Calculated properties

Within GGA-PBEsol, TiGeO₄(0 0 1) surface in P4̄2₁m, #113 (11.8 Å thick) is found to have a specific surface energy of 1.96 J m-2.
Within GGA-PBE, ferroelectric NaNO₂(0 1 0) surface (11.0 Å thick) is found to have a specific surface energy of 0.31 J m-2.
Within GGA-PBE, VTiO₄(1 0 0) surface in I4̄m2, #119 (5.7 Å thick) is found to have a specific surface energy of 0.49 J m-2.
Ga₂S₃(112̄0) surface in R3̄c, #167 (9.3 Å thick) was studied in PW91 (remark: doubtful: it includes the strain energy of another functional's geometry), where its specific surface energy equals 0.36 J m-2.
WC-type TaN(112̄0) surface (10.2 Å thick) was studied in r²SCAN, where its specific surface energy equals 3.45 J m-2.
Within r²SCAN, the (110) surface of Al2MnCu in P4/mmm (5.9 Å film) (remark: doubtful: it includes the strain energy of another functional's geometry) is found to have a specific surface energy of 1.47 J m-2.
Within DFT-LDA, Ag₂Sc(0 0 1) surface in I4/mmm, #139 (9.0 Å thick) (remark: doubtful: it includes the strain energy of another functional's geometry) is found to have a specific surface energy of 1.81 J m-2.
Bi₂AuAgSr₂(112̄0) surface in P6̄m2, #187 (9.8 Å thick) was studied in PBE+D3(BJ) (remark: doubtful: it includes the strain energy of another functional's geometry), where its specific surface energy equals 0.85 J m-2.